Calculated properties

WZ InAs, (10-10) surface plane, 11.3 Å film by PBE → ionization potential (IP) 4.87 eV [lab value: InAs (F-43m): ionisation energy 5.3 eV (photoemission threshold)]